B3LYP-D4/C-PCM run on the fourth transition state in the aqueous cleavage of the Si-O bond of Si(NH2)3-OSiH3 (a cluster model of silicon oxynitride) by two HF, 3 further explicit waters, etchant at 1 mol/L, its parts already together, associative path; at this point: Si-O breaks finished: interatomic distance r(Si-O) for the bond to the departing group = 2.721 Å, magnitude of the imaginary frequency ν‡ = 112 cm^-1
HSE06+D3(BJ)//r²SCAN+rVV10 run on Au_6 cluster on the clean InP(110) surface, without surface reaction (remark: the same calculation in r2SCAN+rVV10 missed its lab check; rests on an intact structure that is metastable against reacting with the surface; the flat form isn't level) finished: relative energy of the upright or heaped isomer with respect to the flat-lying isomer = 0.26 eV
r²SCAN run on a-In–Ga–Zn–O with cation ratio In:Ga:Zn = 1:3:6, O atom (bonded to 1 Ga and 3 Zn; 2.52 Å from the defect) at an O vacancy with one H 4.2 Å away (charge -1; as H on metal; the missing O was bonded to 1 Ga and 3 Zn; the metals nearest to the vacant site are Zn at 1.4 Å, Zn at 1.4 Å, Zn at 1.6 Å, Zn at 3.4 Å and Zn at 3.4 Å) (remark: such values missed their lab check; a learned potential made the glass; metals trap two of the electrons, and in HSE06 such forms are almost never as stable as charge +1; the sign means little, as η is near 1) finished: nuclear quadrupole coupling constant C_Q of ¹⁷O = 3.31 MHz, η (EFG) = 0.97
r²SCAN+rVV10 run on Ni on Mo's site beside a vacancy of S in free-standing monolayer 2H-MoS2 (remark: such values missed their lab check) finished: (2-/-) double acceptor level above the valence band = 2.49 eV, (2-/-) double acceptor level below the conduction band = -0.72 eV, position of the -1/-2 defect transition level relative to E_vac = -3.67 eV
r²SCAN-D4/SMD//B3LYP-D4 run on B–O bond cleavage in B(OH)2-OSi(OH)3 (a borosilicate glass cluster model) by HF2⁻ in aqueous solution, associative attack at 1 molar etchant, with 6 more water molecules included explicitly (remark: this method missed its lab check) finished: Gibbs free energy of the reactant complex relative to the separated reactants at 25 °C = -0.2 kJ mol⁻¹, ΔG of TS1 for B-F bond formation at 25 °C with respect to the separate reactants = 24.1 kJ mol⁻¹, Gibbs free energy at 25 °C of adduct intermediate Int1 referenced to the infinitely separated reactants = -2.9 kJ mol⁻¹, Gibbs free energy of the second intermediate (adduct) relative to the separated reactants at 25 °C = 14.7 kJ mol⁻¹, Gibbs free energy change from the isolated reactants to transition state 3 (boron–oxygen bond scission) at 25 °C = 24.3 kJ mol⁻¹, ΔG(separated reactants → product complex) at 25 °C = 6.5 kJ mol⁻¹
r²SCAN run on amorphous Al2O3 with surface OH, after rearrangement, recoil ejection of H from the surface, outward normal impulse on an outermost hydrogen atom bound to 1 surface oxygen atom, 1.11 nm² simulation cell at 0 K (remark: not checked against measurements; a learned potential made the glass) finished: energy to remove a neutral H atom to infinity without relaxation = 5.50 eV
r²SCAN ΔSCF run on amorphous ternary oxide containing gallium and zinc in a mole ratio of 1 to 2, O atom (of a hydroxyl; neighbours Zn at 2.06 Å (which has 4 O), Zn at 2.08 Å (4 O), Zn at 2.08 Å (4 O); H at 0.968 Å; 0.97 Å from the defect) at interstitial H (charge -1; as a hydroxyl; nearest metals Zn at 2.4 Å, Zn at 2.6 Å, Zn at 2.6 Å, Zn at 2.6 Å and Zn at 2.7 Å) (remark: a learned potential made the glass; metals trap two of the electrons, and in HSE06 such forms are almost never as stable as charge +1; includes a lasting rearrangement of the glass; without the cell's charged background, about 0.2 eV higher per unit of positive charge) finished: O 1s chemical shift in binding energy, referenced to the average of all O sites in the defect-free film = 0.98 eV
HSE run on silicon monovacancy near the interface of Si2N2O with the (001) face of silicon, 9.0 Å from interface 2 into the Si, bonded to 4 Si atoms (remark: one site in one model; a nearby site is lower; a lower state of another sort isn't counted; a broken-symmetry spin state; this method missed its lab check) finished: effective correlation energy U for defect charge q = +1 = 0.14 eV
r²SCAN+rVV10 run on initially bare rutile GeO2(110), after adsorbing 2.8 HBr per nm², 1.07 nm² cell (remark: from a provisional projection; sensitive to the slab's thickness) finished: avg. ICOHP (O–Ge back bonds, intact), before modification, surface O binding 1 added H = -7.64 eV, final-state average ICOHP of the unbroken back bonds to Ge of surface O atoms having 1 added H neighbours = -5.34 eV
rev-vdW-DF2 run on atomic N adsorbate on the Ru(10-10) slab, weakest-bound N at 10.1 atoms/nm² (7/cell), most stable site, others still adsorbed (remark: metastable, as a structure with two adatoms bonded lies lower) finished: lowest of three vibrational eigenfrequencies with only the N atom free to move = 373 cm^-1, N local vibrational mode (LVM) frequency, middle of three, host frozen = 468 cm^-1, frequency ν of the stiffest of the three localized N modes with the host held fixed = 617 cm^-1
r²SCAN run on interstitial O at the Σ5 (310)[001] symmetric tilt grain boundary in diamond-cubic Si, q = 0, boundary area per solute 0.94 nm² (remark: not checked against measurements) finished: energy change on moving the solute from an interstitial site in bulk Si to the most stable segregation site = -0.58 eV
HSE06 + transition-state theory with r²SCAN prefactors run on H interstitial in an amorphous In-Sn mixed oxide (In:Sn = 5:1 by moles of metal), realization no. 1 of the 155-atom cell (remark: a learned potential made the glass; the activation energy is too high, to judge by measurements on In-Ga-Zn oxides) finished: Ea from an Arrhenius fit of the defect diffusivity over 100–400 °C, charge state +1 = 1.26 eV, log10 of the frequency factor D0 for diffusion in cm²/s, charge +1, 100–400 °C = -2.2